With r2SCAN with HSE06 band edges, we obtain for Au on In's site in InAlP2 (P-4m2) (remark: such peaks were too low in GaN) a photoluminescence peak energy for radiative recombination of a valence-band hole with the defect in charge state -2 of 1.19 eV. With r2SCAN with HSE06 band edges, we obtain for Fe in an interstitial position (Feᵢ) in Si₂CN₄ (silicon carbodiimide nitride) (Aea2) (remark: a lower state may be missing; such peaks were too low in GaN) a photoluminescence peak energy for radiative recombination of a valence-band hole with the defect in charge state 0 of 1.24 eV.